Computed values

Formula	Space group	Case	Theory	Remark	Electron affinity [eV]	experiment
Ni₅O₈ (110) surface	C2/m	terminated by O over Ni, from the bulk band edges	HSE06 hybrid DFT	-	3.66	-
BiO₉Ta₃ (10-1) surface	P2₁/m	terminated by Bi over 2 O, from the bulk band edges	r2SCAN meta-GGA	-	3.23	-
double perovskite Ba₂NbO₆Sc (110) surface	-	terminated by a half layer of O over a half layer of O and Ba₂ScNbO₂, from the bulk band edges	r2SCAN meta-GGA	-	3.19	-
Na3Ca3AlP4	P63mc	(10-10) surface, ending in Ca over 2 Na, from the bulk band edges	r2SCAN meta-GGA	-	1.04	-
MgZn4S5	P3m1	(11-20) surface, ending in MgZn4S5 over MgZn4S5, from the bulk band edges	r2SCAN meta-GGA	-	3.43	-
Ba₂O₅Sc₂ (010) surface	Pbam	terminated by O over BaSc, from the bulk band edges	r2SCAN meta-GGA	-	0.79	-
Sc₂Te₃ (131) surface	C2/m	terminated by Sc₂Te₃ over Sc₂Te₃, from the bulk band edges	HSE06 hybrid DFT	-	4.42	-
BaBiLaO₆Sr (010) surface	P-1	terminated by O over O and Sr, from the bulk band edges	HSE06 hybrid DFT	-	3.11	-
GeKNdS₄ (001) surface	P2₁	terminated by K over S, from the bulk band edges	r2SCAN+rVV10	4f levels left out	1.81	-
stannite Cu2HgSiTe4	I-42m	(001) surface, ending in half a plane of Cu over 2 Te, from the bulk band edges	HSE06 hybrid DFT	-	4.02	-
K2PO3F	Pnma	(001) surface, ending in O (out of OF) over F (out of OF), K, P, 2 O, K, K, 2 O, P, K, OF, OF and K, from the bulk band edges	HSE06 hybrid DFT	-	0.79	-
Cs₃SbS₄·H₂O (001) surface	P2₁/c	terminated by Cs over S, from the bulk band edges	r2SCAN+rVV10	-	1.92	-
columbite-type MgO₆V₂ (100) surface	-	terminated by O over V, from the bulk band edges	HSE06 hybrid DFT	-	5.27	-
Br₃CsCu₂ (010) surface	Cmcm	terminated by Cs over Br, from the bulk band edges	r2SCAN+rVV10	-	2.55	-
BaGeSe₄Zn (010) surface	Ama2	terminated by Se over GeSe₂ (out of ZnGeSe₂), Zn (out of ZnGeSe₂), Se and 2 Ba, from the bulk band edges	HSE06 hybrid DFT	-	5.44	-
Cu₂MgSnTe₄ (103) surface	I-4	terminated by Cu over Te and Mg, from the bulk band edges	HSE06 hybrid DFT	-	4.79	-
OSn (001) surface	Cmce	terminated by Sn over O, from the bulk band edges	r2SCAN+rVV10	-	3.52	OSn (P4/nmm): electron affinity = 3.8 eV (printed film about 4 nm thick, UPS)
Li2FeBr4	Cmmm	(110) surface, ending in half a plane of Li over 2 Br, from the bulk band edges	r2SCAN+U	-	2.50	-
stannite Cu₂GeHgS₄ (001) surface	-	terminated by a half layer of Cu over 2 S, from the bulk band edges	HSE06 hybrid DFT	-	4.30	-
FInO (111) surface	Fddd	terminated by a half layer of F over In, from the bulk band edges	HSE06 hybrid DFT	-	6.19	-
AlPO₄·2H₂O (001) surface	P2₁/c	terminated by a half layer of H over O, H, O, O, PH, AlO, O, H, O and OH, from the bulk band edges	r2SCAN meta-GGA	-	1.79	-
Cu₂HgSe₂SiTe₂ (110) surface	C2	terminated by a half layer of Hg over Se, from the bulk band edges	r2SCAN+rVV10	-	4.36	-
MgO	Fm-3m	(110) surface, ending in MgO over MgO, from the bulk band edges	HSE06 hybrid DFT	-	-0.13	MgO (Fm-3m): electron affinity = 0.85 eV
GaO₄P (011) surface	C222₁	terminated by 2 O over O, from the bulk band edges	HSE06 hybrid DFT	-	3.74	-